Computed values

| crystal | symmetry | case | method | result |
|---|---|---|---|---|
| L21 Cu2MnAl | - | transition: Curie | r2SCAN linear response | linear-response mean-field estimate of the Curie point 998 K; θCW (linear response) 998 K; linear-response magnon bandwidth W 183 meV |
| CoPd2 | No. 71 | transition: Curie | r2SCAN linear response | linear-response mean-field estimate of the Curie point 1034 K; θCW (linear response) 1034 K; linear-response magnon bandwidth W 264 meV; spin stiffness D from linear-response theory 704 meV Å² |